Simulation summary

1. monoclinic ordered Hf0.5Ti0.5S2 in P21/m: PBEsol conduction-band effective mass 0.38 mₑ
2. trigonal Ti2W2AlC3 in P3m1, +0.5% biaxial strain in the (0001) plane: SCAN calculated bandgap 0.0 eV
3. TiMoN2 in P-6m2, -1% biaxial strain in the (0001) plane: PBEsol DOS within ~0.2 eV of E_F 0.327 states/eV per atom, Fermi velocity averaged over the Fermi surface 2.119 10⁵ m/s, strain energy per atom 4.738 meV per atom, average in-plane stress (tensile positive) -7.969 GPa
4. orthorhombic RuMoSi4 in Cmme: MACE-MPA-0 (machine-learned potential) lowest q = 0 optical phonon frequency ν_opt (minus sign if imaginary) 68.58 cm-1
5. orthorhombic Ti2N2O in Cmc21: AM05+U conduction-band effective mass 0.94 mₑ
6. tetragonal Sr2TaSnO6 in P4/mmm: PBEsol (remark: doubtful) DOS within ~0.2 eV of E_F 0.186 states/eV per atom
7. cubic TlSrHg2 in Fm-3m: PBE+rVV10L cell volume per atom 28 Å³ per atom
8. monoclinic NiTi2S2Se2 in Cm, -3% uniaxial strain along [100]: PET-OMat-S (machine-learned potential) cell volume per atom 17 Å³ per atom
9. rhombohedral ordered Hf0.4Zr0.6O2 in R-3m, +3% biaxial strain in the (0001) plane, other dimensions held: PBEsol average nearest-neighbor distance 2.196 Å, minimum first-shell distance around O 2.174 Å, maximum first-shell bond length around oxygen 2.245 Å
10. WTe2 in Pa-3: PBEsol cell volume per atom 24 Å³ per atom
11. monoclinic Si in C2/m, +2.4% uniaxial strain along [100]: PET-MAD-S 1.6 (machine-learned potential) lowest q = 0 optical phonon frequency ν_opt (minus sign if imaginary) 115.7 cm-1
12. tetragonal AgBiO2 in P4mm: PBEsol (remark: doubtful) length of lattice vector c 3.653 Å
13. tetragonal Mn3Fe3Sn2 in P4mm: PBEsol DOS within ~0.2 eV of E_F 0.706 states/eV per atom, spin polarization near E_F 14.21 %, maximum spin magnetic moment on a single atom 2.204 μB
14. trigonal GaAlNP in P3m1: PET-OMAD-S (machine-learned potential) lowest q = 0 optical phonon frequency ν_opt (minus sign if imaginary) 69.81 cm-1
15. TiNbSi2 in Immm: r2SCAN formation energy per atom -0.5 eV atom⁻¹
16. tetragonal Fe3Pt2 in I4/mmm: PBEsol mass per unit volume 14.15 g/cm^3, average nearest-neighbor distance 2.620 Å, a-axis length 2.663 Å, length of lattice vector c 18.46 Å, mean Pt-site bond distance (CN = 14) 2.804 Å